Simulation summary

## wurtzite gallium nitride in P63mc, #186, nearest-neighbor V_N–Mn_Ga pair, charge 0, spin 5/2, about Cs symmetry, nucleus: Ga with 4 N at 1.91 to 1.95 Å, 3.16 Å from the atom with the most spin
PBEsol on HSE06 geometries results
e²qQ/h for ⁶⁹Ga: -7.81 MHz
site spin magnetisation (Voronoi-cell integration): 0.013 electrons

## β-Ga2O3 in C2/m, Li on Ga's site, charge +1, spin 3/2, on the Ga site with 4 O at a mean 1.84 Å, about Cs symmetry, nucleus: Ga with 6 O at 1.93 to 2.06 Å, 4.39 Å from the atom with the most spin, mean of 2 alike
HSE06 results
remark: the ground state is unsure; the sign means little, as η is near 1
e²qQ/h for ⁶⁹Ga: 10.5 MHz
EFG asymmetry parameter η: 0.91